Computed values

## an adatom of Au on free-standing monolayer 1T-SnS2
HSE06 results
remark: such sites, shapes and spins missed their lab check
height of the Au atom above the sheet's outer atomic plane (charge +1): 0.54 Å
Bader charge of the Au atom (charge +1): 0.11 e
net spin moment (charge 0): 1 μB
distance from the Au atom to its nearest neighbour, S (charge 0): 2.30 Å
height of the Au atom above the sheet's outer atomic plane (charge 0): 0.57 Å
Bader charge of the Au atom (charge 0): 0.09 e